V impurity at the coincidence interface of (111)-oriented Cu and (0001)-oriented Ru, one solute atom per 0.72 nm², matched at 13:12 surface cells, rotated by 16.1°, Ru strained by -2.7% and -2.7%
functional: r2SCAN
remark: not checked against measurements; an idealized interface, with no sites tried inside the Ru
energy change on moving the solute from a substitutional site in bulk Cu to the most stable segregation site: -0.94 eV

La at the coincidence interface of Cu(111) with β-Si3N4(0001), substituting on the most open Cu site, one solute atom per 0.50 nm², matched at 9:1 surface cells, rotated by 0°, Si3N4 strained by -0.3% and -0.3%
functional: r2SCAN
remark: not checked against measurements; an idealized interface, with no sites tried inside the Si3N4; the solute relaxes over 1 Å off that site
energy change on moving the solute from a substitutional site in bulk Cu to the segregation site: -2.84 eV

Zn dopant in an asymmetrical Σ9 [1-10] (111)/(-1-15) tilt grain boundary of FCC Cu, substituting for Cu 1.0 Å from the boundary plane, one solute atom per 1.00 nm²
functional: r2SCAN
remark: this method missed its lab check
energy change on moving the solute from a substitutional site in bulk Cu to the segregation site: -0.09 eV

Cl impurity at the coincidence interface of (111)-oriented Cu and (110)-oriented Mo, substituting on the most compressed Cu site, one solute atom per 1.11 nm², matched at 10:8 surface cells, rotated by 5.3°, Mo strained by 0.3% and -1.7%
functional: r2SCAN
remark: not checked against measurements; an idealized interface, with no sites tried inside the Mo
energy change on moving the solute from a substitutional site in bulk Cu to the segregation site: -0.07 eV

Y segregant at the O-terminated Cu(111)/SiO2(0001) coincidence interface (SiO2 as α-quartz), substituting on the most open Cu site, one solute atom per 0.66 nm², matched at 4:1 surface cells, rotated by 0°, SiO2 strained by 2.8% and 2.8%
functional: r2SCAN
remark: not checked against measurements; an idealized interface, with no sites tried inside the SiO2; may depend strongly on the coverage; the solute relaxes over 1 Å off that site
energy change on moving the solute from a substitutional site in bulk Cu to the segregation site: -5.37 eV

germanium at the commensurate interface between Cu(111) and the Ta-terminated (0001) surface of trigonal Ta2N, one solute atom per 0.72 nm², matched at 13:9 surface cells, rotated by 13.9°, Ta2N strained by -1.2% and -1.2%
functional: PBEsol
remark: not checked against measurements; an idealized interface, with no sites tried inside the Ta2N
energy change on moving the solute from a substitutional site in bulk Cu to the most stable segregation site: -0.28 eV

Mo segregant at the N-terminated Cu(111)/TiN(111) coincidence interface, one solute atom per 0.66 nm², matched at 4:3 surface cells, rotated by 30°, TiN strained by -2.4% and -2.4%
functional: r2SCAN
remark: not checked against measurements; an idealized interface, with no sites tried inside the TiN; the two sides sheared, so it depends on the coverage
energy change on moving the solute from a substitutional site in bulk Cu to the most stable segregation site: -1.62 eV

Bi impurity at the coincidence interface of (111)-oriented Cu and (0001)-oriented Ti, substituting on the most open Cu site, one solute atom per 0.66 nm², matched at 4:3 surface cells, rotated by 30°, Ti strained by -0.6% and -0.6%
functional: r2SCAN
remark: not checked against measurements; an idealized interface, with no sites tried inside the Ti
energy change on moving the solute from a substitutional site in bulk Cu to the segregation site: -0.42 eV